First-principles data

TASK run on O vacancy with added 2 H near the interface of SiO2 on Si(001) (model 2), 1.4 angstroms inside the SiO2 (amorphous) from interface 1 (remark: one site in one model; a metastable level in HSE06; the passivant doesn't stay bonded at the defect; the same calculation in HSE06 missed its lab check) finished: transition level above valence band of Si (+2/+1) = 0.14 eV